crystal, space group, system, method, result
WC-type NbN(11-20), -, 5.9-Å-thick slab, GGA-PBEsol, specific surface energy 3.17 J/m^2
lanthanum platinum silicide (LaPt2Si2), P4/nmm, -, GGA-PBEsol, density of states within about 0.4 eV of the Fermi energy 0.488 states/eV per atom